First-principles data

Pb2MgSeTe2 [P3m1], neutral Se on the Pb site (Se_Pb) (next to 3 Se and 3 Te), cell size N_atoms = 24 / DFT (PBEsol) / avg. 1NN radial relaxation around the defect (+ outward, − inward) 0.124 Å / maximum atomic displacement in the host lattice 0.318 Å
YSc2AlN4 [R3m] / DFT-LDA / lattice parameter along the a axis 3.151 Å / lattice parameter c 30.64 Å